Calculated properties

* Ni$_3$Co$_5$Fe$_8$ (space group P2/m), -1.6% biaxial strain parallel to (001): PBE DOS near E$_F$ (about ±0.4 eV) 0.985 states/eV per atom, spin polarization near the Fermi level -66.95 %, largest single-site spin moment (m$_{max}$) 2.733 Bohr magnetons, strain energy 4.621 meV/atom, mean biaxial stress (tension positive) -3.463 GPa